crystal, case, method, remark, ionisation energy I (mean of top and bottom faces) [eV], mean electron affinity of the two faces [eV], calculated E_gap (counting any surface states) [eV]
freestanding (001)-oriented antipolar Pbca Hf0.5Zr0.5O2 thin film with a thickness of 6 cation layers, "indices based on a 10.0 × 5.2 × 5.1 Å unit cell, alternating Hf/Zr layers, 2 substitution(s) of 2 F for one O per 53 Å² on each side", r2SCAN+rVV10, not checked against measurements; the k-mesh can miss a band edge, 8.50, 3.80, 4.69